Computed values

Within r²SCAN+rVV10, the C2SO4F4(001) surface [P21/c, No. 14] is found to have a specific surface energy of 0.11 J/m^2. Within DFT-r2SCAN, the Cu2MgGe2(102) surface [I4/mmm, No. 139] is found to have a specific surface energy of 0.79 J/m^2. Within DFT-r2SCAN, the (120) surface of Ni9O10 [P-1] is found to have a specific surface energy of 1.12 J/m^2. The (100) surface of Cd2TiO4 [Fd-3m] was studied in DFT-r2SCAN, where its specific surface energy equals 0.87 J/m^2. Within DFT-r2SCAN, the Al2Ag2La(111) surface [P4/nmm, No. 129] is found to have a specific surface energy of 1.13 J/m^2. Within r²SCAN+rVV10, the (0001) surface of Sr2PdGa [R3m] is found to have a specific surface energy of 0.32 J/m^2. the Heusler Ni2LiGe(210) surface (no spin) was studied in DFT-r2SCAN, where its specific surface energy equals 1.50 J/m^2. the SnSiSe2(012) surface [Pmc21, No. 26] was studied in r²SCAN+rVV10, where its specific surface energy equals 0.41 J/m^2.